| crystal | space group | case | theory | electron affinity [eV] |
|---|---|---|---|---|
| In2GaAlP4(010) surface | Cm | 10.0 Å film | HSE06@PBE | 3.70 |